Computed values

monoclinic HfNb8 (#12) / DFT-r2SCAN / DOS at E_F with SOC 1.36 per eV per atom / cohesive energy with SOC 6.30 eV per atom
tetragonal MnIr2Al3 (#123) / DFT-r2SCAN / DOS at E_F with SOC 0.24 per eV per atom / cohesive energy with SOC 5.23 eV per atom